Task: estimate the HSE06 hybrid DFT result for O-deficient site (V_O) with added F close to the a-HfO$_{2}$/a-Al$_{2}$O$_{3}$ interface (1.9 Å into the amorphous Al2O3 from interface 1) (remark: one site in one model; not checked against measurements).
Answer: binding energy of F relative to a free F atom (positive if bound), charge state +1 before and after binding 7.14 eV and binding energy of F relative to a free F atom (positive if bound), Fermi level at the CBM of amorphous HfO$_{2}$ 5.04 eV